DFT results

Within TASK on r²SCAN geometries, In-doped β-Ga2O3 (C2/m, 8.33% of Ga sites substituted, 3.2×10²¹ cm⁻³) (neutral dopant in a periodic supercell, site coordinated by 6 O, undoped r2SCAN lattice parameters, without SOC) (remark: not checked against measurements) is found to have a host-band free-carrier density normalised to the dopant density of 0.00.
Within PBEsol ΔSCF on r²SCAN+rVV10 geometries, a Cl atom (bonded to 2 Hf of the surface) of reacted TiCl4 (split into Cl3Ti (on Hf and O) and Cl (on Hf)) on clean monoclinic HfO2(001) surface (surface coverage 0.95 nm⁻²) (remark: its lab check passed, but had no case like this; the surface is metastable, as it has a lower form; other products may be lower) is found to have a BE(Cl 2p3/2) relative to E_vac of the surface prior to adsorption (single-line experimental calibration) of 203.79 eV.